Q: What does DFT-PBEsol give for YLaCo2Si2 in P4mm (at 2 GPa)?
A: The density of states within about 0.2 eV of the Fermi energy is 0.777 states/eV per atom.

Task: estimate the SCAN result for InAl in R3̄m (at a pressure of 8 GPa).
Answer: density of states within about 0.2 eV of the Fermi energy 0.383 states/eV per atom and average v_F 15.07 10⁵ m/s